With r2SCAN, we obtain for orthorhombic Co2 Mn1 Sn3 [Cmmm, #65] a magnetic moment per atom of 0.00 Bohr magnetons per atom.

With r2SCAN, we obtain for alpha-CaGe2 a magnetic moment per atom of 0.00 Bohr magnetons per atom.

With r²SCAN+rVV10, we obtain for In2AlN3 [Cc] a magnetic moment per atom of 0.00 Bohr magnetons per atom.

Calculations on monoclinic N10 Na2 Zr7 [P2_1/m, #11] with r2SCAN yield a magnetic moment per atom of 0.00 Bohr magnetons per atom.

With HSE06, we obtain for trigonal Mn6 O9 Sc2 [P-31m, #162] a magnetic moment per atom of 0.00 Bohr magnetons per atom.

With r2SCAN, we obtain for hexagonal Ba3 Nb6 O26 Si4 [P-62m, #189] a magnetic moment per atom of 0.00 Bohr magnetons per atom.

Calculations on tetragonal B8 Bi1 Nb7 O32 [I-42m, #121] with r²SCANh yield a magnetic moment per atom of 0.00 Bohr magnetons per atom.

With r2SCAN, we obtain for orthorhombic C1 N4 Sc2 Ti3 [Cmcm, #63] a magnetic moment per atom of 0.00 Bohr magnetons per atom.